First-principles data

When an O atom (bonded to 2 In and 1 Ga; 1.91 Å from the defect) at interstitial H (charge -1; as a hydroxyl; nearest metals Zn at 2.4 Å, In at 2.6 Å, In at 2.6 Å, In at 2.9 Å and Zn at 3.2 Å) in reduced-density amorphous InGaZnO₄ (ρ = 4.75 g cm⁻³) is calculated with HSE06 on r2SCAN geometries (remark: such values missed their lab check; a learned potential made the glass; it may ionize in a larger cell; metals trap two of the electrons, and in HSE06 such forms are almost never as stable as charge +1), the ¹⁷O C_Q is 4.77 MHz.

We ran GGA-PBEsol on gallium hopping between interstitial positions in hexagonal La₂O₃ (path: the lowest for long-range travel within one plane, charge +1) (remark: not checked against measurements) and found that its diffusion energy barrier is 1.72 eV.

When an inhibitor layer of pyridine (bound by pyridine → pyridine*) on amorphous SiO₂ with 4.1×10¹⁴ OH/cm² (1.45 nm² supercell) is calculated with rev-vdW-DF2//r2SCAN+rVV10 (remark: r2SCAN+rVV10 missed its lab check on layers' densities and losses; one patch of a glass that a learned potential made; the slab has a lower form; this layer may not form), the reaction energy per newly adsorbed molecule as the surface density rises from 0 to 0.7 molecules/nm² is -1.15 eV and the reaction energy per newly adsorbed molecule as the surface density rises from 0.7 to 1.4 molecules/nm² is -0.87 eV.

When the reaction nPrCOOH → C4H7O2* + H* (by C-H scission; nPrCOOH = butanoic acid) on bare (0001) face of ruthenium (1.01 nm² supercell) is calculated with rev-vdW-DF2//r2SCAN+rVV10 (remark: not checked against measurements), the reaction energy from the separated reactants to the adsorbed products, with the surface annealed is -1.42 eV.

When SiCHCH₂(ads) → CH₂CH(ads) + Si(ads) on the Cu(111) surface is calculated with r2SCAN+rVV10//rev-vdW-DF2 (remark: the same calculation in rev-vdW-DF2 missed its lab check; the saddle has no imaginary mode on a rigid slab), the energy barrier for the surface reaction from the adsorbed initial state is 0.84 eV.

When an added Ba atom in a-Al₂O₃ (charge state +2, EF at midgap, averaged over the lowest-energy site of each cell) is calculated with r2SCAN+rVV10 on r2SCAN geometries (remark: not checked against measurements; a learned potential made the glass; the glass settled further in some cells), the heat of solution relative to bulk Ba is -2.89 eV and the formation energy with μ_Ba set to the energy of an isolated Ba atom is -5.08 eV.

We ran r2SCAN+rVV10//rev-vdW-DF2 on the reaction AlHCl* → AlCl* + H* on Al/Co-terminated CoAl(110) (remark: this method puts whole depositions too far uphill; the slab's lower magnetic state isn't used) and found that its reaction energy with each species adsorbed separately is -0.13 eV.

When the ligand transfer F* + AlCl(CH3)2 → Cl* + AlF(CH3)2, which hands Cl to a top Al atom (originally bonded to 3 O and 3 F; already with 1 Cl in place of as many F) on fluorinated α-Al₂O₃(0001) with 15.3 F/nm² (1.37 nm² surface cell) is calculated with rev-vdW-DF2//r2SCAN+rVV10 (remark: r2SCAN+rVV10 missed its lab check on barriers; a lower path may exist; a surface atom is also pulled from its site; the product has a lower form), the effective activation energy Ea,eff (largest uphill climb from any state to a later one, desorption included) is 2.11 eV.